Simulation summary

crystal	symmetry	system	functional	result	experiment
TiMoN2	P-6m2	(11-20) surface, 5.7 Å film	DFT (PBEsol)	density of states within about 0.2 eV of the Fermi level 0.723 states/eV per atom	-
rocksalt AlN(110) slab	-	21.5 Å film	r2SCAN meta-GGA	ionization energy 4.73 eV	AlN (P63mc): ionisation energy 9.5 eV (air-exposed epitaxial film, unchanged after sputter and anneal, synchrotron ARUPS)
FeSi-type RhSn(001) slab	-	10.2 Å film	DFT-LDA	density of states within about 0.2 eV of the Fermi level 0.527 states/eV per atom	-
OsRuAl4	C2/m	-	DFT (PBEsol)	lattice constant a 8.933 Å; lattice constant b 3.144 Å; lattice constant c 6.284 Å; density 8.024 g/cm³; mean distance to the nearest neighbour 2.592 Å; β of the conventional cell 110.6 °	-
monoclinic Sr4AlTaO8	C2/m	-	DFT (PBE)	bulk modulus 122 GPa	-
Li4Co3OF8	Cm	neutral Co vacancy (site 1 of 3), 48-atom cell	r2SCAN meta-GGA	net spin moment of the cell 22 μB; largest spin moment on one atom 2.615 μB	-
Ca2SnO4	Pbam	(100) surface, 8.6 Å film	PBE+rVV10L	calculated band gap 1.57 eV	bulk Ca2SnO4 (Pbam): band gap 5.05 eV
Ba4Ge2Se4Te3S	Pm	-	r2SCAN meta-GGA	mean distance from Te to its nearest neighbour 2.580 Å; mean distance from S to its nearest neighbour 2.206 Å	-
orthorhombic TaNbMo2Se8	Pmm2	-	DFT (PBE)	density of states within about 0.4 eV of the Fermi level 0.375 states/eV per atom	-
tetragonal Cu3SbSe4(100) slab	I-42m	8.4 Å film	r2SCAN meta-GGA	surface energy 0.61 J/m²	-
trigonal BaCaGa4P4	P-3m1	neutral calcium self-interstitial (Ca_i), 30-atom cell, from the pure elements	DFT (PBE)	formation energy 0.10 eV	-
trigonal InGa3Te4	P3m1	lead atom occupying an indium lattice site (Pb_In), 1 in 4	optB88-vdW	density of states within about 0.4 eV of the Fermi level 0.101 states/eV per atom	-